| compound | space group | case | theory | remark | ΔE$_f$ [eV] |
|---|---|---|---|---|---|
| AlGaSc$_2$O$_6$ | R3 | neutral Sc on the Ga site (Sc$_{\mathrm{Ga}}$), 40-atom supercell, referenced to the pure elements | PET-OMat-S (machine-learned potential) | - | -4.1 |
| TaN | P-62m | neutral Ta vacancy (6-fold site), 36-atom cell, Ta-rich | r2SCAN+rVV10 | doubtful: it includes the strain energy of another functional's geometry | 4.0 |